Calculated properties

r2SCAN+rVV10 gives monoclinic Ni5CoTe12 (nickel cobalt telluride) in C2/m, monoclinic a resistivity × MFP, worst axis of 33.9 ×10⁻¹⁶ Ω m².
r²SCAN gives Mg5Au in Cmmm a resistivity × MFP, worst axis of 13.6 ×10⁻¹⁶ Ω m².
r²SCAN predicts that MgAu12In3 in P4/mmm has a resistivity × MFP, worst axis of 10.7 ×10⁻¹⁶ Ω m².
r²SCAN gives BaCu6P4 in I4/mmm a resistivity × MFP, worst axis of 41.0 ×10⁻¹⁶ Ω m².